Computed values

formula & case & theory & remark & result \\
\hline
α-cristobalite SiO2(101) with 4.9 single silanols per nm² & band of the O-H stretch of weakly hydrogen-bonded OH bonded to Al and Si (one mode per cell) at the reacting site before the step Al-O-H* + Hf(NMe2)4 → Al-O-Hf(NMe2)3* + HNMe2 (earlier: AlMe3 monomer binds at O-H and loses Me as CH4, then H2O replaces the grafted group's Me with OH, releasing CH4 (twice)), 1.6 nm² cell & PBEsol & not checked against measurements; rough, from few k-points & integrated IR absorption intensity per cell, summed over both in-plane polarisations 810 km/mol \\
clean Si(001)-(2×1) surface & band of the Sn-H stretch of SnH3 bonded to Ge (one mode per cell) at the reacting site after the step SnH4(g) → SnH3* + H* (at neighbouring atoms of two dimers in one row (bare Ge and bare Ge)), computational cell 2.4 nm² in area & r2SCAN+rVV10 & not checked against measurements; the product may have lower forms & IR intensity per cell from the dynamic dipole normal to the surface 22 km/mol \\